First-principles data

* MnSbO$_3$ [Pnma]: r²SCAN+U computed E$_g$ 0.5 eV
* TlNi3CoO8 [R-3m]: hybrid DFT (HSE06) computed E$_g$ 2.1 eV
* Bi2GeTe4 [R-3m]: hybrid DFT (HSE06) computed E$_g$ 1.0 eV [expt.: band gap 0.23 eV]
* NaCd$_4$As$_3$ [R$\bar{3}$m]: hybrid DFT (HSE06) computed E$_g$ 0.1 eV
* BaSnB$_2$Se$_6$ [R$\bar{3}$]: hybrid DFT (HSE06) computed E$_g$ 1.4 eV
* AcCo$_2$As$_2$ [I4/mmm]: DFT (r2SCAN) computed E$_g$ 0.0 eV
* La$_3$BN$_2$(CN$_2$)$_3$ [P2/m]: DFT (r2SCAN) computed E$_g$ 2.5 eV
* Sr(OH)Br [C2/m]: hybrid DFT (HSE06) computed E$_g$ 5.8 eV